| crystal | system | functional | remark | result |
|---|---|---|---|---|
| aqueous equilibrium [Ge(H3SiO4)2(OH)2] + 2 H2O ⇌ [Ge(H3SiO4)2(OH)3(H2O)]⁻ + H⁺ | ligand, in any protonation state: silicate | ωB97M-V/SMD//B3LYP-D4 with 12 explicit outer waters | this method missed its lab check; the method's mean absolute error on like measurements is 1.6 log units | acidity constant pK_a at 25 °C 6.1; Δ_rG° at 25 °C 34.7 kJ/mol |
| formation of the [TaO(C2H4NO2)2(OH)2]⁻ anion by H⁺ release from aqueous [TaO(C2H4NO2)2(OH)(H2O)] | ligand, in any protonation state: glycinate | LC-ωPBE-D3(BJ)/SMD//B3LYP-D4 with no outer waters and a literature proton hydration energy | the same calculation in ωB97M-V/SMD missed its lab check; the method's mean absolute error on like measurements is 4.1 log units | acidity constant pK_a at 25 °C 9.6 |
| conversion of aqueous [Y(C4H4O6)(H2O)5]⁺ and H2O into [Y(C4H3O6)(H2O)6] and H⁺ | ligand, in any protonation state: L-tartrate | ωB97M-V/SMD//B3LYP-D4 with no outer waters and a literature proton hydration energy | this method missed its lab check; the method's mean absolute error on like measurements is 4.1 log units | acidity constant pK_a at 25 °C 10.0; Δ_rG° at 25 °C 56.9 kJ/mol |
| acid ionization of [Hf(HPO4)(H2PO4)(OH)(H2O)3] to [Hf(HPO4)2(OH)(H2O)2]⁻ and H⁺ with loss of H2O in aqueous solution | ligand, in any protonation state: phosphate | r2SCAN-D4/SMD//B3LYP-D4 with no outer waters and a literature proton hydration energy | the same calculation in ωB97M-V/SMD missed its lab check; the method's mean absolute error on like measurements is 4.0 log units | acidity constant pK_a at 25 °C 1.4 |
| reaction [Zn(CH2N5)2(H2O)4] ⇌ [Zn(CH2N5)2(OH)(H2O)]⁻ + 2 H2O + H⁺ in aqueous solution | ligand, in any protonation state: 5-aminotetrazolate | r2SCAN-D4/SMD//B3LYP-D4 with 12 explicit outer waters | the same calculation in ωB97M-V/SMD missed its lab check; the method's mean absolute error on like measurements is 2.6 log units | acidity constant pK_a at 25 °C 6.4 |
| the aqueous equilibrium [Ce(C2H5NO2)(OH)(H2O)5]³⁺ ⇌ [CeO(C2H5NO2)(H2O)5]²⁺ + H⁺ | ligand, in any protonation state: glycinate | ωB97M-V/C-PCM//B3LYP-D4 with no outer waters and a literature proton hydration energy | the same calculation in ωB97M-V/SMD missed its lab check | acidity constant pK_a at 25 °C -6.7 |
| acid–base equilibrium [Sc(H3SiO4)(H2O)5]²⁺ ⇌ H⁺ + [Sc(H3SiO4)(OH)(H2O)4]⁺ in aqueous medium | ligand, in any protonation state: silicate | r2SCAN-D4/SMD//B3LYP-D4 with no outer waters and a literature proton hydration energy | the same calculation in ωB97M-V/SMD missed its lab check; the method's mean absolute error on like measurements is 4.0 log units; a structure keeps a stray imaginary mode | acidity constant pK_a at 25 °C 2.8 |
| acid ionization of [Pb(C6H4O2)(H2O)2] to [Pb(C6H4O2)(OH)]⁻ and H⁺ with loss of H2O in aqueous solution | ligand, in any protonation state: catecholate | PBE0-D3(BJ)/SMD//B3LYP-D4 with no outer waters and a literature proton hydration energy | the same calculation in ωB97M-V/SMD missed its lab check; the method's mean absolute error on like measurements is 4.1 log units | acidity constant pK_a at 25 °C 12.2 |
| aqueous deprotonation step [Te(C3H2O4)(OH)5]⁻ → [TeO(C3H2O4)(OH)4]²⁻ + H⁺ | ligand, in any protonation state: malonate | ωB97M-V/SMD//B3LYP-D4 with no outer waters and a literature proton hydration energy | this method missed its lab check; the method's mean absolute error on like measurements is 4.1 log units | acidity constant pK_a at 25 °C 7.0; Δ_rG° at 25 °C 40.1 kJ/mol |
| ionization equilibrium [Ga(CH3N5)2(OH)2(H2O)2]⁺ ⇌ H⁺ + [Ga(CH2N5)(CH3N5)(OH)2(H2O)] + H2O in aqueous media | ligand, in any protonation state: 5-aminotetrazolate | PBE0-D3(BJ)/SMD//B3LYP-D4 with 12 explicit outer waters | the same calculation in ωB97M-V/SMD missed its lab check; the method's mean absolute error on like measurements is 2.2 log units; a structure keeps a stray imaginary mode | acidity constant pK_a at 25 °C 2.5 |
| the aqueous equilibrium [Hg(SO4)(H2O)5] ⇌ [Hg(SO4)(OH)(H2O)2]⁻ + 2 H2O + H⁺ | ligand, in any protonation state: sulfate | ωB97M-V/C-PCM//B3LYP-D4 with no outer waters and a literature proton hydration energy | the same calculation in ωB97M-V/SMD missed its lab check | acidity constant pK_a at 25 °C -1.8 |
| the aqueous equilibrium [Pb(C2H5O7P2)(H2O)3]⁻ ⇌ [Pb(C2H4O7P2)(H2O)]²⁻ + 2 H2O + H⁺ | ligand, in any protonation state: 1-hydroxyethane-1,1-diphosphonate | ωB97M-V/C-PCM//B3LYP-D4 with no outer waters and a literature proton hydration energy | the same calculation in ωB97M-V/SMD missed its lab check | acidity constant pK_a at 25 °C 5.9 |